tetragonal CsGdTe$_{4}$ (P4/nbm, No. 125), (100)-oriented surface, 10.2 Å thin film | r2SCAN meta-GGA | largest local magnetic moment (spin contribution) 6.808 μ_B
tetragonal CeCoGeH (P4/nmm, No. 129), (100)-oriented surface, 9.9 Å thin film | r2SCAN meta-GGA | E$_{surf}$ 1.46 J m-2
monoclinic Y$_{7}$LuAsP$_{3}$Te$_{4}$ (C2, No. 5), middle dopant–dopant configuration | r²SCAN+SOC | near-Fermi-level density of states (DOS, window half-width ≈ 0.4 eV) 0.345 states/eV per atom
monoclinic BaPt$_{2}$GeBi (P2$_{1}$/m, No. 11) | PET-OMat-S (machine-learned potential) | mean atomic volume 24.1 A^3/atom
tetragonal ScAg$_{2}$Sb (P4/mmm, No. 123), substitutional Hf on the Sc site (HfSc), 1 out of 8 | HSEsol | near-Fermi-level density of states (DOS, window half-width ≈ 0.4 eV) 0.233 states/eV per atom
monoclinic Ba$_{2}$Cu$_{4}$Zn$_{5}$ (C2/m, No. 12), (100)-oriented surface, 15.3 Å thin film | rev-vdW-DF2 | near-Fermi-level density of states (DOS, window half-width ≈ 0.2 eV) 0.465 states/eV per atom
Co11Pb3Si2 (P4/mmm) | DFT-LDA | heat of formation 0.14 eV/atom
tetragonal ordered TaW$_{0.5}$Mo$_{1.5}$N$_{2}$ (P4mm, No. 99) | MACE-MPA-0 (machine-learned potential) | lowest optical-branch frequency at the BZ center (negative for an imaginary mode) 44.60 cm^-1
orthorhombic ordered PbS$_{0.75}$Se$_{0.25}$ (Pmmm, No. 47), neutral native Pb interstitial (Pb$_{\mathrm{i}}$), 32-atom simulation cell, with respect to the elemental phases | r²SCAN+rVV10 | defect formation energy 2.75 eV
monoclinic Ir$_{5}$Al$_{6}$ (C2/m, No. 12) | HSE06 hybrid DFT | near-Fermi-level density of states (DOS, window half-width ≈ 0.4 eV) 0.197 states/eV per atom
orthorhombic ordered Sc$_{0.2}$In$_{0.2}$Ga$_{0.2}$Al$_{0.4}$N (C222$_{1}$, No. 20) | DFT (PBEsol) (remark: doubtful: it relaxed to a cell whose proportions differ from the given one's by over 8%) | heat of formation -1.03 eV/atom
cubic Ta$_{4}$CuTe$_{4}$Se$_{4}$ (F-43m, No. 216), neutral Se-on-Te antisite defect (SeTe), 52-atom simulation cell, with respect to the elemental phases | PET-MAD-S 1.6 (machine-learned potential) | defect formation energy -0.53 eV
monoclinic Ge$_{2}$SiC (Pm, No. 6), neutral Ge vacancy defect (VGe) (site 2 of 6), calculated in a cell of 24 atoms | HSE06 hybrid DFT | near-Fermi-level density of states (DOS, window half-width ≈ 0.4 eV) 0.110 states/eV per atom
triclinic Pd$_{13}$Sn$_{2}$ (P-1, No. 2), (001)-oriented surface, 15.4 Å thin film | r2SCAN meta-GGA | mean distance to the closest neighbouring atom 2.730 Å | film thickness (nucleus to nucleus) 14.61 Å | closest atom–atom distance 2.644 Å
monoclinic ordered AlAs$_{0.2}$P$_{0.6}$Sb$_{0.2}$ (Cm, No. 8) | PBEsol+D3 (remark: doubtful: it includes the strain energy of another functional's geometry) | ΔE$_{mix}$ vs. Imm2 Al$_{5}$As$_{4}$Sb and Imm2 Al$_{5}$P$_{4}$Sb 1.947 meV atom⁻¹
D022 NbPd3 (I4/mmm), Li substituting for Pd (site 1 of 2), 16.7% Li | DFT (PBEsol) | near-Fermi-level density of states (DOS, window half-width ≈ 0.4 eV) 0.615 states/eV per atom